CsCl-type iron monoaluminide, (1 1 0) slab, 8.1 Å thick; PBEsol; WF: 4.46 eV
wurtzite GaSb (space group P63mc), (10-10) surface, 14.9 Å film; PW91 (remark: doubtful: it includes the strain energy of another functional's geometry); surface energy per unit area: 0.38 J m-2
Hg3CdSb4S8Cl4 (space group Pm, No. 6); PBE; atomic volume: 25.1 Å^3/atom
ordered Ga0.8Al0.2As (space group Imm2, No. 44), (1 0 0) slab, 8.1 Å thick; HSE06@PBE; calculated direct band gap: 1.689 eV; vs experiment: Ga0.8Al0.2As (alloy, F-43m): band gap 1.7 eV (film, host layers of quantum well solar cell)
W2NbS6 (space group Cm, No. 8); PW91 (remark: doubtful); density of electronic states g(E) within roughly 0.4 eV on either side of the Fermi level: 0.313 states/eV per atom
MoTeSe, ultrathin sheet; HSE06@PBE; IP: 5.11 eV
W3S5Te (space group Cm, No. 8), ultrathin sheet, 1-layer; LDA (remark: doubtful); E_vac − E_CBM: 3.58 eV
AlIn2As2Sb (space group P3m1, No. 156), (11-20) slab, 8.6 Å thick; PBE (remark: doubtful: it includes the strain energy of another functional's geometry); surface energy per unit area: 0.35 J m-2